Computed values

When an In atom (neighbours O at 2.10, 2.15, 2.15 and 2.21 Å; nearest metal In at 2.90 Å; 4.79 Å from the defect) with the most spin in its sphere at an O vacancy holding one H (charge 0; as H on metal; the missing O was bonded to 2 In and 2 Ga; nearest metals Ga at 2.0 Å, In at 2.3 Å, Ga at 2.4 Å, In at 2.4 Å and Ga at 3.4 Å) in amorphous In-Ga oxide (In:Ga = 3:1) is calculated with r²SCAN (remark: a learned potential made the glass; it may ionize in a larger cell; this form is never the stable one in HSE06), the s-projected atomic spin population (PAW sphere) is 0.122 electrons, the p contribution to the atom's net spin in its projector augmented-wave (PAW) sphere is 0.093 electrons and the atomic d spin population ρd within the PAW radius is 0.005 electrons.